HfZrO4 (Pc, No. 7), substitutional W on the Hf site paired with substitutional Si on the Hf site, an ordered alloy by r²SCAN => metastable (−/2−) CTL above the VBM 4.18 eV, metastable (4−/5−) CTL above the VBM 4.56 eV
HoCuS2 (Pnma, No. 62), S vacancy, site 4c at 0.3 0.25 0.26 by r²SCAN with HSE06 band edges (remark: further charges may be stable) => emission bandwidth at 300 K for hole capture by a center of charge +1 0.46 eV
Ta3O7F (Cmmm), (100) surface, ending in 2 O over Ta3O3F by r²SCAN => computed band gap energy at the crystal face 2.06 eV
GaP, diffusion of interstitial Ag, charge state +1 by RPA+ on HSE06's orbitals => three-dimensional diffusion barrier 0.37 eV
MgHg2Te3 (Cc, No. 9) by r²SCAN+rVV10 => cell volume per atom 34.3 A^3/atom
cubic perovskite SrSiO3(211) slab, outermost layer a half-occupied layer of O, subsurface SrSiO, from the bulk band edges by r²SCAN => conduction band minimum below the vacuum level 2.52 eV
NaGaO2 (Pna2_1, No. 33), Ga vacancy, in the growth that favours it most by r²SCAN with HSE06 band edges (remark: further charges may be stable) => formation energy in the +3 charge state with the Fermi level at the valence band maximum 2.45 eV, formation energy in the +2 charge state with the Fermi level at the valence band maximum 2.50 eV, formation energy in the +1 charge state with the Fermi level at the valence band maximum 2.92 eV, formation energy in the 0 charge state with the Fermi level at the valence band maximum 5.02 eV, formation energy in the -1 charge state with the Fermi level at the valence band maximum 8.17 eV, formation energy in the -2 charge state with the Fermi level at the valence band maximum 11.20 eV
InGaZnO4 (P2/m, No. 10), substitutional N on the O site paired with substitutional F on the O site, an ordered alloy by PBE0 => binding energy E_b for F_O⁺ + N_O⁰ -> (F_O–N_O)⁺ (energy released on pairing) 0.04 eV, binding energy E_b for F_O⁺ + N_O⁻ -> (F_O–N_O)⁰ (energy released on pairing) 0.62 eV